At the r2SCAN+rVV10 level, the reaction O(surface) + H2S(g) → S(surface) + H2O(g) on InGaZnO$_{4}$ (amorphous, initially bare) after O → S substitution at 0.9 nm⁻² (1.16 nm² surface cell) (remark: not checked against measurements; one patch of a glass that a learned potential made) shows a mean differential reaction energy over the range from zero to this coverage of -1.44 eV. At the RPA@PBEsol//r2SCAN+rVV10 level, the reaction O(surface) + H2S(g) → S(surface) + H2O(g) on pristine m-HfO$_{2}$($\bar{1}$11) after substitution of S for 6.9 O/nm² (1.31 nm² surface cell) (remark: not checked against measurements; a rebuilt layer, which a real surface needn't reach) shows a mean differential reaction energy over the range from zero to this coverage of 0.29 eV. At the r2SCAN+rVV10 level, the reaction HCl(g) → Cl(surface) + 1/2 H2(g) on Ag(100) slab, initially bare, with Cl surface coverage of 18.1 atoms per square nanometre (1.33 nm² surface cell) (remark: this method missed its lab check; a rebuilt layer, which a real surface needn't reach) shows a mean differential reaction energy over the range from zero to this coverage of -0.55 eV. At the RPBE//r2SCAN+rVV10 level, the reaction 1/2 I2(g) → I(surface) on initially bare Pt(111), after adsorbing 1.2 I per nm² (0.80 nm² cell) (remark: r2SCAN+rVV10 missed its lab check; r2SCAN+rVV10's magnetism here may be an artefact) shows a mean differential reaction energy over the range from zero to this coverage of -1.17 eV. According to RPBE//r2SCAN+rVV10, the reaction NH3(g) → N(surface) + 3/2 H2(g) on Cu(100) slab, initially bare, with N surface coverage of 15.8 atoms per square nanometre (1.01 nm² surface cell) (remark: r2SCAN+rVV10 missed its lab check; a rebuilt layer, which a real surface needn't reach) has a mean differential reaction energy over the range from zero to this coverage of 2.14 eV. At the r2SCAN+rVV10 level, the reaction HF(g) → HF(surface, split or whole) on AlN(0001) with 75% of the surface Al atoms terminated by NH$_{2}$ and 25% by NH$_{3}$, after adsorption of 1.0 HF/nm² (1.00 nm² surface cell) (remark: not checked against measurements; the polar slab has an unscreened field) shows a mean differential reaction energy over the range from zero to this coverage of -1.89 eV. According to rev-vdW-DF2//r2SCAN+rVV10, the reaction HF(g) → HF(surface, split or whole) on HF-covered InP(110) (0.7 HF/nm², initially bare) (1.47 nm² surface cell) (remark: r2SCAN+rVV10 missed its lab check on metals) has a mean differential reaction energy over the range from zero to this coverage of -0.81 eV. At the RPBE//r2SCAN+rVV10 level, the reaction O(surface) + F2(g) → 2 F(surface) + 1/2 O2(g) on rearranged configuration of F-bearing a-SiO$_{2}$ after F-for-O substitution (1.4 O nm⁻², 2 F per O) (1.45 nm² surface cell) (remark: not checked against measurements; one patch of a glass that a learned potential made) shows a mean differential reaction energy over the range from zero to this coverage of -4.16 eV. At the HSE06//r2SCAN+rVV10 level, the reaction S(surface) + 1/2 O2(g) → O(surface) + 1/2 S2(g) on 2D MoS$_{2}$ (one monolayer thick) after swapping 5.7 S atoms per square nanometre for O (1.40 nm² surface cell) (remark: not checked against measurements) shows a mean differential reaction energy over the range from zero to this coverage of -0.15 eV. According to HSE06//r2SCAN+rVV10, the reaction O(surface) + 2 HF(g) → 2 F(surface) + H2O(g) on rearranged surface-fluorinated wz-ZnO(10$\bar{1}$0) slab bearing F, with a further 2 F substituted for each of 2.2 O atoms per nm² (1.34 nm² surface cell) (remark: not checked against measurements; a rebuilt layer, which a real surface needn't reach) has a mean differential reaction energy over the range from zero to this coverage of -1.26 eV and an avg. reaction energy, initial coverage 1.5 nm⁻², final coverage as stated of -1.03 eV. According to RPBE//r2SCAN+rVV10, the reaction HF(g) → HF(surface, split or whole) on initially bare monoclinic ZrO2(-111), after adsorbing 3.0 HF per nm² (1.33 nm² cell) (remark: not checked against measurements; a rebuilt layer, which a real surface needn't reach) has a mean differential reaction energy over the range from zero to this coverage of -1.27 eV and an avg. reaction energy, initial coverage 1.5 nm⁻², final coverage as stated of -1.24 eV. At the HSE06//r2SCAN+rVV10 level, the reaction H(surface) + 1/2 I2(g) → I(surface) + 1/2 H2(g) on H-terminated Ge(111) surface, one H atop each top Ge atom, after I substitution of 4.8 H nm⁻² (1.25 nm² surface cell) (remark: r2SCAN+rVV10 missed its lab check on metals) shows a mean differential reaction energy over the range from zero to this coverage of -0.73 eV. At the HSE06//r2SCAN+rVV10 level, the reaction NH2(surface) + HCl(g) → Cl(surface) + NH3(g) on rearranged NH$_{2}$/NH-terminated amorphous Si$_{3}$N$_{4}$ after replacement of 1.7 NH$_{2}$/nm² with Cl (1.16 nm² surface cell) (remark: not checked against measurements; its edge-sharing tetrahedra may be unusually reactive; one patch of a glass that a learned potential made) shows a mean differential reaction energy over the range from zero to this coverage of -0.48 eV and an avg. reaction energy, initial coverage 0.9 nm⁻², final coverage as stated of -0.39 eV. According to rev-vdW-DF2//r2SCAN+rVV10, the reaction 1/2 F2(g) → F(surface) on Mo(110) slab, initially bare, with F surface coverage of 28.6 atoms per square nanometre (0.84 nm² surface cell) (remark: r2SCAN+rVV10 missed its lab check; a rebuilt layer, which a real surface needn't reach) has a mean differential reaction energy over the range from zero to this coverage of -3.40 eV and an avg. reaction energy, initial coverage 21.5 nm⁻², final coverage as stated of -2.88 eV. At the r2SCAN+rVV10 level, the reaction F(g) → F(surface) on initially bare diamond(100), with symmetric dimers (2×1), after adsorbing 2.0 F per nm² (1.01 nm² cell) (remark: this method missed its lab check on metals; r2SCAN+rVV10's magnetism here may be an artefact) shows a mean differential reaction energy over the range from zero to this coverage of -4.84 eV. According to RPBE//r2SCAN+rVV10, the reaction O(surface) + 2 HF(g) → 2 F(surface) + H2O(g) on Al$_{2}$O$_{3}$ (amorphous, initially bare) after 2-for-1 substitution of F for O at 2.7 O sites per square nanometer (1.11 nm² surface cell) (remark: not checked against measurements; a rebuilt layer, which a real surface needn't reach; one patch of a glass that a learned potential made; the slab may be too thin) has a mean differential reaction energy over the range from zero to this coverage of -2.16 eV and an avg. reaction energy, initial coverage 0.9 nm⁻², final coverage as stated of -2.03 eV.